First-principles data

Task: estimate the PBEsol result for a selenium dopant on a sulfur site (6-fold site) in La3NOS2 (C2/m) (substitution level 1/8).
Answer: substitution energy 0.28 eV

Task: estimate the r²SCAN result for a chlorine dopant on a sulfur site in Pt2SSe (P-4m2) (substitution level 1/8).
Answer: substitution energy 1.42 eV

Task: estimate the HSE06 result for a cadmium dopant on a bismuth site in Zr6PdBi2 (P31m) (substitution level 1/6) (remark: doubtful: it includes the strain energy of another functional's geometry).
Answer: substitution energy 1.59 eV

Task: estimate the r2SCAN+D3(BJ) result for a bismuth dopant on a molybdenum site (site 3 of 3) in WMo3S2Te6 (Pm) (substitution level 1/6).
Answer: substitution energy 2.42 eV

Task: estimate the PBEsol+D3(BJ) result for an iodine dopant on a sulfur site (site 6 of 8) in zinc(II) sulfide (ZnS) (P3m1) (substitution level 1/24) (remark: doubtful: it includes the strain energy of another functional's geometry).
Answer: substitution energy 2.70 eV

Task: estimate the PET-OMat-S (machine-learned potential) result for a bromine dopant on a chlorine site (site 1 of 2) in Na2PbMnCl6 (R3) (substitution level 1/24).
Answer: substitution energy 0.50 eV

Q: What does PBEsol give for La substituting for Y in Mg3Y3PdGa2 (P31m) (1 in 9)?
A: The substitution energy is 0.32 eV.

Task: estimate the MACE-MPA-0 (machine-learned potential) result for In substituting for Zr in ZrO2 (Pca21) (1 in 8).
Answer: substitution energy 6.73 eV